{"compound": "intermediate in the aqueous cleavage of the Si-H bond of Si(OH)3-H by HF2⁻ with NH4⁺", "system": "3 further explicit waters, etchant at 1 mol/L, its parts already together, associative path; at this point: adduct", "method": "B3LYP-D4/C-PCM", "Si–H distance to the leaving group [Å]": 1.478, "new Si–F bond length [Å]": 1.781, "angle θ between the newly formed bond and the bond to the leaving group (LG) [°]": 89}
{"compound": "second transition state in the aqueous cleavage of the Si-H bond of Si(OSiH3)(SiH3)2-H (a cluster model of silicon's native oxide) by water (helped by NH3)", "system": "3 further explicit waters, etchant at 1 mol/L, associative path; at this point: Si-H breaks and H transfer", "method": "B3LYP-D4/C-PCM", "Si–H distance to the leaving group [Å]": 2.046, "absolute value of the imaginary frequency [cm^-1]": 1055}
{"compound": "transition state for the gas-phase ligand-exchange reaction SiH₂I₂ + BBr₃ → SiHBrI₂ + BHBr₂", "system": "singlet path", "method": "ωB97X-D3(BJ)", "distance between the Si and H atoms of the bond being broken [Å]": 1.66, "Mayer bond order (MBO) of the Si–H bond being broken": 0.47, "distance between the B and Br atoms of the bond being broken [Å]": 2.04, "Mayer bond order (MBO) of the B–Br bond being broken": 0.92, "d(Si–Br) of the forming bond [Å]": 2.60, "Si–Br Mayer bond order (forming bond)": 0.52}
{"compound": "the transition state of the gas-phase protolysis SiH2Cl2 + CH3C(O)OH → SiHCl2OC(CH3)(O) + H2", "system": "singlet path", "method": "ωB97X-D3(BJ)", "distance between the Si and H atoms of the bond being broken [Å]": 1.65, "Mayer bond order (MBO) of the Si–H bond being broken": 0.53, "distance between the H and O atoms of the bond being broken [Å]": 1.20, "Mayer bond order (MBO) of the H–O bond being broken": 0.46, "d(Si–O) of the forming bond [Å]": 1.78, "Si–O Mayer bond order (forming bond)": 0.85}
{"compound": "first transition state in the aqueous cleavage of the Si-H bond of Si(SiH3)3-H (a cluster model of silicon) by OH⁻", "system": "1 further explicit water, etchant at 1 mol/L, associative path; at this point: Si-O forms", "method": "B3LYP-D4/C-PCM", "Si–H distance to the leaving group [Å]": 1.543, "absolute value of the imaginary frequency [cm^-1]": 104, "incipient Si–O bond length [Å]": 2.248, "angle between the forming bond and the leaving-group bond [°]": 179}
{"compound": "transition state of the gas-phase ligand exchange SiH2I2 + Si(CH3)3(N(CH3)2) → SiHI2N(CH3)2 + SiH(CH3)3", "system": "singlet path", "method": "ωB97X-D3(BJ)", "distance between the Si and H atoms of the bond being broken [Å]": 1.69, "Mayer bond order (MBO) of the Si–H bond being broken": 0.41, "distance between the Si and N atoms of the bond being broken [Å]": 2.13, "Mayer bond order (MBO) of the Si–N bond being broken": 0.48, "d(Si–N) of the forming bond [Å]": 1.81, "Si–N Mayer bond order (forming bond)": 0.87}
{"compound": "first intermediate in the aqueous cleavage of the Si-H bond of SiH(NH2)2-H (a cluster model of hydrogen-rich nitride or polysilazane) by water", "system": "3 further explicit waters, in pure water, associative path; at this point: adduct", "method": "B3LYP-D4/C-PCM", "Si–H distance to the leaving group [Å]": 1.482, "new Si–O bond length [Å]": 1.871, "angle θ between the newly formed bond and the bond to the leaving group (LG) [°]": 90}
{"compound": "second transition state in the aqueous cleavage of the Si-H bond of SiH2(OH)-H by OH⁻", "system": "3 further explicit waters, etchant at 1 mol/L, associative path; at this point: Si-H breaks", "method": "B3LYP-D4/C-PCM", "Si–H distance to the leaving group [Å]": 2.305, "absolute value of the imaginary frequency [cm^-1]": 319}
{"compound": "second transition state in the aqueous cleavage of the Si-H bond of SiH2(GeH3)-H (a cluster model of SiGe) by OH⁻ with N(CH3)4⁺", "system": "3 further explicit waters, etchant at 1 mol/L, its parts already together, associative path; at this point: Si-H breaks", "method": "B3LYP-D4/C-PCM", "Si–H distance to the leaving group [Å]": 2.484, "absolute value of the imaginary frequency [cm^-1]": 128}
{"compound": "second transition state in the aqueous oxidation of the Si-H bond of Si(SiH3)(OH)2-H (a cluster model of silicon) by H2O2 with HF", "system": "3 further explicit waters, etchant at 1 mol/L, its parts already together, multistep oxidation; at this point: H-O forms, Si-H breaks, O-O breaks and 2 H transfers", "method": "B3LYP-D4/C-PCM", "Si–H distance to the leaving group [Å]": 1.607, "absolute value of the imaginary frequency [cm^-1]": 655}
{"compound": "second transition state in the aqueous cleavage of the Si-H bond of Si(OSiH3)2(SiH3)-H (a cluster model of silicon's native oxide) by water (helped by NH3)", "system": "3 further explicit waters, etchant at 1 mol/L, associative path; at this point: Si-H breaks and H transfer", "method": "B3LYP-D4/C-PCM", "Si–H distance to the leaving group [Å]": 1.988, "absolute value of the imaginary frequency [cm^-1]": 1120}
{"compound": "third transition state in the aqueous cleavage of the Si-H bond of Si(OSiH3)(SiH3)2-H (a cluster model of silicon's native oxide) by HF with H3O⁺", "system": "3 further explicit waters, etchant at 1 mol/L, its parts already together, associative path; at this point: Si-H breaks and H transfer", "method": "B3LYP-D4/C-PCM", "Si–H distance to the leaving group [Å]": 1.744, "absolute value of the imaginary frequency [cm^-1]": 826}
{"compound": "saddle point for the gas-phase SiH₂Cl₂ + CH₃SH → SiHCl₂SCH₃ + H₂ protonolysis reaction", "system": "singlet path", "method": "ωB97X-D3(BJ)", "distance between the Si and H atoms of the bond being broken [Å]": 1.67, "Mayer bond order (MBO) of the Si–H bond being broken": 0.60, "distance between the H and S atoms of the bond being broken [Å]": 1.51, "Mayer bond order (MBO) of the H–S bond being broken": 0.58, "d(Si–S) of the forming bond [Å]": 2.29, "Si–S Mayer bond order (forming bond)": 0.81}